Formula  Space group  Case  Method  Remark  Eigenvalue of A(²⁹Si) closest to zero [MHz]  Intermediate-magnitude principal value of the ²⁹Si hyperfine tensor [MHz]  Largest-magnitude principal value of the ²⁹Si hyperfine tensor [MHz]
4H-carborundum  -  interstitial Ir atom (Ir_{i}), 4H polytype, charge 0, spin 1/2, about C1 symmetry, nucleus: Si with 4 C at 1.80 to 1.89 Å, 5.38 Å from the atom with the most spin  HSE06 hybrid DFT  the isotropic part lacks core polarization  -12.4  -12.6  -16.6
diamond cubic Si  Fd-3m  Te on Si's site next to Zn on Si's site, charge +1, spin 1/2, about Cs symmetry, nucleus: Si with 4 Si at 2.35 to 2.36 Å, 3.79 Å from the atom with the most spin, mean of 2 alike  HSE06 hybrid DFT  probably depends on the cell's size; the isotropic part lacks core polarization  -2.23  -2.35  -11.6